{"compound": "Si-doped 180° (100) domain wall (Si on the Hf site) in the polar orthorhombic Pca2_1 phase of Hf0.5Zr0.5O2", "system": "with the tetragonal pattern reversed and the polar layers in register, cations ordered in planes that alternate along c, charge 0, defect at (0, 0, 0) of the non-polar parent's cell, one defect per 51 Å² of wall", "method": "r2SCAN+rVV10", "smallest Si bond length, most stable domain-wall configuration [angstrom]": 1.64, "Bader charge on Si at the lowest-energy domain-wall site [e]": 3.27, "shortest silicon bond in the energetically preferred domain [angstrom]": 1.67, "net Bader charge of Si in the lower-energy domain [e]": 3.30}
{"compound": "Si-doped 180° (100) domain wall (Si on the Hf site) in the polar orthorhombic Pca2_1 phase of HfO2", "system": "with the tetragonal pattern kept and the polar layers in register, charge 0, defect at (0.5, 0, 0.5) of the non-polar parent's cell, one defect per 51 Å² of wall", "method": "r2SCAN+rVV10", "smallest Si bond length, most stable domain-wall configuration [angstrom]": 1.67, "Bader charge on Si at the lowest-energy domain-wall site [e]": 3.30, "shortest silicon bond in the energetically preferred domain [angstrom]": 1.70, "net Bader charge of Si in the lower-energy domain [e]": 3.28}
{"compound": "Si_Al substitutional defect at the 180° DW on (21-30) in wz-AlN", "system": "an IDB* with a kink every 2½ cells, whose step moves those kinks, at +4% biaxial strain across the polar axis, charge +1, one defect per 83 Å² of wall", "method": "r2SCAN+rVV10", "smallest Si bond length, most stable domain-wall configuration [angstrom]": 1.78, "Bader charge on Si at the lowest-energy domain-wall site [e]": 3.13, "shortest silicon bond in the energetically preferred domain [angstrom]": 1.78, "net Bader charge of Si in the lower-energy domain [e]": 3.12}